Calculated properties

Compound  System  Theory  Length of the defect's H-N bond [Å]  H...N separation between the hydrogen of the defect and the closest acceptor it points towards [Å]  Mean N–N distance (defect N to 2 neighbours) [Å]
h-boron nitride  complex formed by H at an interstitial site and N on the B site, at the measured lattice, charge 0, Cs symmetry  DFT-PBEsol  1.017  2.007  1.405